zinc-blende InP in F-43m, C on P's site next to S on P's site, charge 0, atom: C with 4 In at 2.21 to 2.24 Å, part of the defect; PBEsol ΔSCF on r2SCAN geometries (remark: such values missed their lab check; one k-point can split like atoms by about 0.3 eV); C 1s core-level shift with respect to C_P in the -1 charge state: 0.29 eV
amorphous HfO2 with 6.7 OH groups/nm², C atom (in C6H18HfN3; bonded to 3 H and N; one of 6 alike) of the adsorbed product of the step O-H* + Hf(NMe2)4 → O-Hf(NMe2)3* + HNMe2, surface coverage 0.84 nm⁻²; HSE06 ΔSCF on r2SCAN+rVV10 geometries (remark: not checked against measurements; one small patch, and a learned potential made the glass; the product may have lower forms); C 1s core-level shift (CLS) vs. C bonded to 3 H and N in gas-phase TDMAH, averaged over 8 such atoms: -0.70 eV